Computed values

Crystal, Space group, System, Method, Remark, Result
In3CuAg2, P3m1, -, PET-MAD-S 1.6 (machine-learned potential), -, volume 20 Å³ per atom
Ga2Si2O7, C2/m, -, SevenNet-0 (machine-learned potential), -, volume 11 Å³ per atom
MnGa4, Im-3m, -, LDA, doubtful: it includes the strain energy of another functional's geometry, formation energy -0.2 eV per atom
ordered SrSe0.25Te0.75, Cmmm, -1.2% [100] uniaxial strain, GLLB-SC, -, hole mass (harmonic mean over directions) 0.456 m_e
FeNi5, Cmmm, "+4.5% uniaxial strain along [001], other dimensions held", PET-OMat-S (machine-learned potential), -, "energy relative to the unstrained cell 17.21 meV/atom; uniaxial stress, positive in tension 10.88 GPa"
Ni3Co4, Cm, -, PET-OMat-S (machine-learned potential), -, formation energy 0.0 eV per atom
monoclinic indium tantalate, -, -, LDA, -, theoretical smallest direct gap 3.750 eV
In6N2P3Sb, Pm, under biaxial strain of +0.5% in the (010) plane, PET-OMat-S (machine-learned potential), -, volume 24 Å³ per atom